DFT results

compound, symmetry, system, theory, result
Zr2Ta2WC5, "C2/m, #12", "(100) facet, 13.8 Å thick", DFT-r2SCAN, γ_surf 3.29 J/m^2
NaVF4, P21/c, "(001) surface, 11.0 Å film", HISS, theoretical band gap Eg 4.58 eV